Simulation summary

r2SCAN meta-GGA run on NbSi2 [P6222], Cr migration by the vacancy mechanism, on Nb's site, paired with a vacancy of Nb (remark: this method missed its lab check; an upper bound) finished: activation energy of diffusion at a fixed vacancy concentration = 4.74 eV
PBEsol on r2SCAN geometries run on NTa₂ [No. 162], vacancy-assisted chromium migration, on the Ta sublattice, in a pair with one Ta vacancy (remark: the same calculation in r2SCAN missed its lab check) finished: activation energy of diffusion at a fixed vacancy concentration = 2.80 eV